DFT results

Sc2Pd3Au4 [C2/m]
functional: PET-OMAD-S (machine-learned potential)
incompressibility: 154 GPa

LaYO3 (lanthanum yttriate) [R-3]
functional: PBEsol
incompressibility: 125 GPa

Bi6O8S [R-3]
functional: r2SCAN
incompressibility: 18 GPa

SrCaW2O8 [P2]
functional: PET-OMat-S+D3(BJ) (machine-learned potential)
incompressibility: 85 GPa